We ran r2SCAN on Ag4HfBa in Pmma and found that its density is 8.74 g cm⁻³, its decomposition energy (negative if stable) is 170 meV atom⁻¹, its E_coh is 3.33 eV atom⁻¹ and its density of states at the Fermi energy is 0.61 per eV per atom.
When MnLiSe2 in Pnnm is calculated with r2SCAN, the density is 4.77 g cm⁻³, the decomposition energy (negative if stable) is -6 meV atom⁻¹ and the E_coh is 3.50 eV atom⁻¹.
When Hf2C in Fd-3m is calculated with r2SCAN, the density is 12.41 g cm⁻³, the E_coh is 7.55 eV atom⁻¹ and the density of states at the Fermi energy is 0.321 per eV per atom.
When SnTa in P6/mmm is calculated with r2SCAN, the density is 10.80 g cm⁻³, the decomposition energy (negative if stable) is 77 meV atom⁻¹, the E_coh is 5.59 eV atom⁻¹ and the density of states at the Fermi energy is 0.50 per eV per atom.
When CuAgC in P-3 is calculated with r2SCAN, the density is 7.86 g cm⁻³, the decomposition energy (negative if stable) is 54 meV atom⁻¹, the E_coh is 4.74 eV atom⁻¹ and the density of states at the Fermi energy is 0.19 per eV per atom.
We ran r2SCAN on Ru2CaO5 in Pnma and found that its density is 5.96 g cm⁻³, its decomposition energy (negative if stable) is 12 meV atom⁻¹ and its E_coh is 5.34 eV atom⁻¹.
When FeCoLi4S4 in Pc is calculated with r2SCAN, the density is 2.62 g cm⁻³, the decomposition energy (negative if stable) is 98 meV atom⁻¹, the E_coh is 3.78 eV atom⁻¹ and the density of states at the Fermi energy is 0.28 per eV per atom.
We ran r2SCAN on Sc2Ca2O5 in C2/m and found that its density is 3.44 g cm⁻³ and its E_coh is 6.48 eV atom⁻¹.
When IrAsS3 in P6_3mc is calculated with r2SCAN+rVV10, the density is 6.58 g cm⁻³, the decomposition energy (negative if stable) is 210 meV atom⁻¹ and the E_coh is 4.20 eV atom⁻¹.
We ran r2SCAN on SrCr3Ga5 in P-3m1 and found that its density is 5.93 g cm⁻³, its decomposition energy (negative if stable) is 83 meV atom⁻¹, its E_coh is 3.15 eV atom⁻¹ and its density of states at the Fermi energy is 0.33 per eV per atom.
We ran r2SCAN on Pd4Ir2Mn4Si in P4/mmm and found that its density is 11.00 g cm⁻³, its E_coh is 4.79 eV atom⁻¹ and its density of states at the Fermi energy is 0.386 per eV per atom.
We ran r2SCAN+U on In3AlO6 in Ia-3 (no spin) and found that its density is 6.51 g cm⁻³.
When Ag3Ge2 in Cmcm is calculated with r2SCAN, the density is 8.04 g cm⁻³, the decomposition energy (negative if stable) is 118 meV atom⁻¹, the E_coh is 3.16 eV atom⁻¹ and the density of states at the Fermi energy is 0.23 per eV per atom.
When AlScCaSiO6 in P2_1/c is calculated with r2SCAN, the density is 3.35 g cm⁻³, the decomposition energy (negative if stable) is 11 meV atom⁻¹ and the E_coh is 6.59 eV atom⁻¹.
We ran r2SCAN on MoRa2O4 in Pnma and found that its density is 7.48 g cm⁻³, its decomposition energy (negative if stable) is 120 meV atom⁻¹ and its E_coh is 5.29 eV atom⁻¹.
When ZnCdSb4 in F222 (spin-paired calculation) is calculated with r2SCAN+rVV10, the density is 6.30 g cm⁻³ and the E_coh is 2.38 eV atom⁻¹.
When W3Sr in P2_1/m is calculated with r2SCAN, the density is 12.46 g cm⁻³, the decomposition energy (negative if stable) is 358 meV atom⁻¹, the E_coh is 6.07 eV atom⁻¹ and the density of states at the Fermi energy is 0.60 per eV per atom.
We ran r2SCAN on La2CaPo4 in P2/m and found that its density is 6.70 g cm⁻³, its decomposition energy (negative if stable) is 45 meV atom⁻¹ and its E_coh is 4.20 eV atom⁻¹.
When Lu4O5 in I2_12_12_1 is calculated with r2SCAN+rVV10, the density is 9.41 g cm⁻³, the decomposition energy (negative if stable) is 61 meV atom⁻¹ and the E_coh is 7.19 eV atom⁻¹.
When Cu2As2O7 (monoclinic) is measured, the density is 4.67 g/cm³. We ran r2SCAN+U on Cu2As2O7 in C2/c and found that its density is 4.69 g cm⁻³ and its decomposition energy (negative if stable) is 3 meV atom⁻¹.
When Ru2VO5 in P-1 is calculated with r2SCAN+U, the density is 6.05 g cm⁻³, the decomposition energy (negative if stable) is 158 meV atom⁻¹ and the density of states at the Fermi energy is 0.11 per eV per atom.
When Sc3SrAs3 in P4/nmm is calculated with r2SCAN, the density is 4.25 g cm⁻³, the decomposition energy (negative if stable) is 67 meV atom⁻¹, the E_coh is 4.56 eV atom⁻¹ and the density of states at the Fermi energy is 0.25 per eV per atom.
We ran r2SCAN on Tc2Ti2Ba5O13 in Cmcm and found that its density is 6.51 g cm⁻³, its decomposition energy (negative if stable) is 0 meV atom⁻¹ and its E_coh is 6.06 eV atom⁻¹.
We ran r2SCAN+U on LiFe21O32 in C2 and found that its density is 4.80 g cm⁻³ and its decomposition energy (negative if stable) is 22 meV atom⁻¹.